At the DFT-PBEsol level, half-Heusler TiCoSb in F-43m shows a calculated band gap E_g of 1.11 eV.
According to DFT-HSE06, K1 Mg1 Na1 Se4 Sn1 in #112 has a calculated band gap E_g of 2.76 eV.
At the DD-RSH-CAM with spin-orbit coupling level, CsAgHfSe3 in Cmcm shows a calculated band gap E_g of 1.43 eV.
According to DFT-HSE06, VCoGa2 in Fm-3m has a calculated band gap E_g of 0.00 eV.
According to DFT-HSE06, Ge1 Hf2 Ni2 Sn1 in #115 has a calculated band gap E_g of 0.57 eV.
According to G0W0 from HSE06 with spin-orbit coupling, Br4 Li2 Pd1 in #64 (start: HSE06) has a calculated band gap E_g of 2.77 eV.
According to HSE06 with spin-orbit coupling, Al1 Be1 Cu1 Hg1 Te4 in #82 has a calculated band gap E_g of 1.51 eV.
At the DFT-HSE06 level, Ga1 S15 Se3 Ta1 W8 in #156 shows a calculated band gap E_g of 1.89 eV.
At the DFT-HSE06 level, Mo1 O76 Ta14 Te1 W13 in #146 shows a calculated band gap E_g of 2.37 eV.
At the DFT-r2SCAN level, Co4 Ni16 Os1 Pt19 in #79 shows a calculated band gap E_g of 0.00 eV.
According to DFT-HSE06, B4 Bi1 O12 Sc3 in #148 has a calculated band gap E_g of 5.21 eV.
According to DFT-r2SCAN, Mo2 P3 in #187 has a calculated band gap E_g of 0.00 eV.